DFT results

| compound | space group | system | theory | remark | result |
|---|---|---|---|---|---|
| uncovered (111) face of copper | - | surface Cu atom (bonded to 9 Cu, and to 2 Ge of the adsorbate; 0.2 Å above the adsorbate-free surface's top heavy atom) beside intact adsorbed Ge2H6, areal coverage of 1.14 per square nanometer | r²SCAN ΔSCF on r²SCAN+rVV10 geometries | its lab check passed, but had no case like this; partly dissociated, with a bond stretched by over 18%; at best metastable, as a reacted form is lower | binding energy E<sub>b</sub> of the copper 2p3/2 level with respect to the Fermi energy after calibration to one experimental line 933.17 eV; binding energy offset of the copper 2p3/2 photoemission peak from the substrate's own peak 0.37 eV; initial-state component of the Cu 2p3/2 binding energy shift with respect to the substrate line 0.56 eV; final-state (screening) contribution to the Cu 2p3/2 binding energy shift from the substrate line -0.19 eV |
| HfO<sub>2</sub> (polar orthorhombic, Pca2_1) co-doped with Gd on 6.25% and Ce on 3.12% of cation sites, with charge-compensating vacancies on 1.56% of the O sublattice | - | no applied stress, random alloy modelled by one Hf<sub>29</sub>Gd<sub>2</sub>CeO<sub>63</sub> SQS, single-domain, axis convention: 1 the longest axis, 3 parallel to P on the fluorite-referenced branch | r²SCAN+rVV10 | - | piezoelectric tensor component e33 at fixed internal coordinates 0.56 C m⁻²; relaxed-ion minus clamped-ion piezoelectric constant e33 -1.92 C m⁻²; unrelaxed-ion elastic constant C33 436 GPa |
| uncovered (0001) face of ruthenium | - | I atom (bonded to 3 Ru of the surface) of reacted EtI (split into C2H5 (on Ru) and I (on Ru)), areal coverage of 0.99 per square nanometer | r²SCAN+rVV10 | other products may be lower | shortest I(adsorbate)–Ru(surface) bond length 2.71 angstrom; maximum bond length r<sub>max</sub>(I–Ru_surf) 2.74 angstrom; Δz above the uppermost heavy atom of the adsorbate-free surface 2.2 angstrom |
| missing O atom near the interface of a HfO<sub>2</sub> film on Si(001) | - | Si(001)/a-HfO<sub>2</sub>, lower interface (#2), 3.2 Å into the HfO<sub>2</sub>, bonded to 3 Hf | HSE06 hybrid DFT | one site in one model; this method missed its lab check | isotropic hyperfine coupling constant A<sub>iso</sub> of the 177Hf nucleus with the most spin density, charge state +1 208.7 MHz |
| the reaction SiH2Br2* → SiH2Br* + Br* on Si-terminated tetragonal WSi2(112) | - | - | r²SCAN+rVV10//rev-vdW-DF2 | not checked against measurements | reaction energy at infinite separation of the adsorbed species -1.50 eV |
| B + Kr system (two neutral atoms in free space) | - | lowest state found, referenced to the free atoms | scalar-relativistic r²SCAN | not checked against measurements | interaction energy at a separation of 0.125 Å 8572.3 eV; interaction energy at a separation of 0.15 Å 6185.7 eV; interaction energy at a separation of 0.2 Å 3552.0 eV; interaction energy at a separation of 0.25 Å 2268.0 eV; interaction energy at a separation of 0.3 Å 1561.1 eV; interaction energy at a separation of 0.35 Å 1104.3 eV |
| molecule of O<sub>2</sub> occupying an interstice of the amorphous In<sub>2</sub>O<sub>3</sub> network | - | charge -1, as a superoxide ion, with O bonded to In at 2.36 Å, In at 2.51 Å, and O bonded to In at 2.36 Å, In at 2.65 Å | r2SCAN meta-GGA | a learned potential made the glass | O–O bond distance 1.330 angstrom; highest harmonic wavenumber of the defect with the host atoms frozen 1144 cm-1; average net Bader charge on that O -0.43 e |
| SiF3I adsorbed on Si-terminated MnP-type RhSi(011) (axes b < a < c) | - | - | detailed balance with unit sticking on r²SCAN+rVV10//rev-vdW-DF2 | the same calculation in rev-vdW-DF2 missed its lab check on binding energies | log10 of the desorption rate constant in s⁻¹ at 200 °C 11.3; log10 of the desorption rate constant in s⁻¹ at 300 °C 12.0; log10 of the desorption rate constant in s⁻¹ at 400 °C 12.5 |
| alpha-Al2O3 | R-3c | Zr on Al's site, charge +1, atom: Al with 6 O at 1.81 to 2.01 Å, 2.9 Å from the defect | PBEsol ΔSCF on r²SCAN geometries | such values missed their lab check, which had only other elements | Al 2p core-level binding energy shift from the defect-free crystal 0.47 eV |
| TiSi<sub>2</sub> | #70 | free-standing (111) nanofilm (thickness 0.5 nm), thickness of 8 atomic layers, both outermost layers Si, each 0.28 Å from the subsurface Si layer as cut, lattice parameters ordered a < b < c | PBEsol on rescaled r²SCAN geometries | not checked against measurements; partly reconstructed from the ideal cut | excess energy with respect to bulk at 0 K with diamond-cubic silicon as the reference for surplus atoms 0.662 eV atom⁻¹; excess energy per unit nominal surface area at 0 K with diamond-structure silicon as the reference for surplus atoms 1.90 J m-2 |
| a-HfO<sub>2</sub> slab with 6.7 surface OH per nm² | - | reaction MoO2Cl2 → MoO2Cl* + Cl* at a full inhibitor layer of butanethiol (bound by BuSH + OH* → C4H9S* + H2O; 3.3 per nm²), less one molecule per cell,, slab cell with a surface area of 1.19 nm² | HSE06-D3(BJ)//r²SCAN+rVV10 | not checked against measurements; from a constrained structure, not a true saddle; one patch of a glass that a learned potential made | E<sub>TS</sub> − E(separated reactants) -1.22 eV; activation barrier relative to the adsorbed state 0.13 eV; TS energy on the inhibited surface relative to that on the uninhibited surface, each at its best site 0.62 eV |
| gas-phase dissociative ionization e⁻ + Ni(CO)2(CNMe) → Ni(CO)2 + CNMe⁺ + 2 e⁻ | - | CNMe: methyl isocyanide | PBE0-D3(BJ)//ωB97X-D3(BJ) | not checked against measurements | thermochemical reaction threshold ΔE(0 K) 12.79 eV |
| Nb on W's site in free-standing monolayer WS2 (2H) under 2% biaxial compression | - | - | r²SCAN+rVV10 | depends on the cell's size; a carrier spreads over the cell; a lower bound, as the guest's own compounds aren't counted; not checked against measurements | energy of formation when neutral, tungsten-rich, taking niobium from its bcc crystal -0.44 eV; energy of formation when neutral, sulfur-rich, taking niobium from its bcc crystal -2.94 eV |
| gas-phase reaction BaF2 → BaF + F | - | - | a collision-limit estimate on PBE0-D3(BJ) | not checked against measurements | upper-limit estimate of log10(k<sub>∞</sub> / s⁻¹) at T = 200 °C -47.4; upper-limit estimate of log10(k<sub>∞</sub> / s⁻¹) at T = 300 °C -36.4; upper-limit estimate of log10(k<sub>∞</sub> / s⁻¹) at T = 400 °C -28.6 |
| amorphous-phase HfF<sub>4</sub> | - | reaction HfI* + F* + HI(g) → HfI2* + HF(g) at a top Hf atom (originally bonded to 6 F), A = 1.39 nm² per surface cell | rev-vdW-DF2//r²SCAN+rVV10 | not checked against measurements; one site of one small amorphous model | reaction energy of the ligand's uptake 0.49 eV |
| dissociative ionization of gas-phase SiCl<sub>2</sub>(NCO) by electron impact to give SiCl(NCO)⁺ + Cl + 2e⁻ | - | - | B2GP-PLYP-D3(BJ)//ωB97X-D3(BJ) | not checked against measurements | thermochemical reaction threshold ΔE(0 K) 12.13 eV |